Computed values

compound, system, method, remark, simultaneous adsorption energy of both reactant molecules (below zero when bound) [eV]
hydroxylated α-quartz SiO2(0001) (9.7 geminal silanols/nm²), "etch step (*O)SiCl3 + HCl(g) + H2O(g) → *OH + H2O(g) + SiCl4(g) (HCl breaking the last Si-O back bond, with H2O as the proton's relay; once the site has reacted with 1 HCl), cell area 1.44 nm²", rev-vdW-DF2//r2SCAN+rVV10, "not checked against measurements; a lower adsorbed state, with the proton already passed, may exist", -0.96
Si(111) with a single hydrogen atom chemisorbed on each first-layer silicon atom, "etch step (*Si)Si(OH)3 + H2O(g) + H2O(g) → *SiH + H2O(g) + Si(OH)4(g) (H2O breaking the last Si-Si back bond, with a second H2O as the proton's relay; once the site has reacted with 2 H2O), cell area 1.15 nm²", HSE06-D3(BJ)//r2SCAN+rVV10 with a ωB97M-V cluster correction, not checked against measurements, -0.92